{"formula": "Cu1 Mg2 Sn1", "sg": "#216", "xc": "PET-MAD-S 1.6 (machine-learned potential)", "formation energy [eV per atom]": 0.07}
{"formula": "Sn1 Ti6 Zn1", "sg": "#200", "xc": "BEEF-vdW", "formation energy [eV per atom]": -0.17}
{"formula": "O12 Sb3 Sn2 Ta1", "sg": "#1", "xc": "HSE", "formation energy [eV per atom]": -1.62}
{"formula": "C1 Hf2 N2 Nb1", "sg": "#107", "xc": "GGA-PBEsol", "formation energy [eV per atom]": -1.40}
{"formula": "ordered Mg2Si0.5Ge0.5O4", "sg": "#216", "xc": "r²SCAN", "formation energy [eV per atom]": -2.85}
{"formula": "Hf1 Ir2 Zn1", "sg": "#225", "xc": "HSE", "formation energy [eV per atom]": -0.89}
{"formula": "ZrTeS4", "sg": "P2/m", "xc": "rVV10", "formation energy [eV per atom]": -0.86}
{"formula": "antiperovskite Sc3SnC", "xc": "LAK", "formation energy [eV per atom]": -0.80}